According to HSE06, orthorhombic NbOF$_3$ in #44 has a calculated least direct gap of 5.67 eV.
According to the study of a defect (r2SCAN, against HSE06's band edges), substitutional Ti on the Ta site ($\mathrm{Ti_{Ta}}$) in pyrochlore Hg$_2$Ta$_2$O$_7$ has a defect's formation energy in mid-gap, under the growth that favours it of 1.78 eV.
At the r2SCAN, against HSE06's band edges level, a vacancy on the O sublattice ($\mathrm{V_{O}}$) in orthorhombic Li$_2$BaO$_2$ in #62 shows a defect's donor level, below the conduction-band bottom of 0.87 eV and a defect's deepest level, from the nearer band edge of 2.09 eV.
At the r2SCAN+rVV10 level, trigonal ZnThTeO$_6$ in #149 shows a net magnetic moment of 0.00 μB/atom.
At the a calculation of Eu²⁺'s light (r2SCAN+U ΔSCF and a learned potential's force constants) level, K3B6O10Br in R3m shows a width of Eu²⁺'s emission band at 300 K of 290 meV.
According to r2SCAN, cubic IrBe in #221 has a density of 15.48 g/cm³, an energy above competing phases of -121 meV/atom, a cohesive energy of 6.04 eV/atom and a states at Fermi level of 0.57 per eV per atom.
At the r2SCAN level, hexagonal Li$_3$P$_3$O$_3$N$_4$ in #174 shows an energy above competing phases of 68 meV/atom.
According to r2SCAN+rVV10, orthorhombic KLuSnO$_4$ in #26 has a formation energy of -2.64 eV/atom.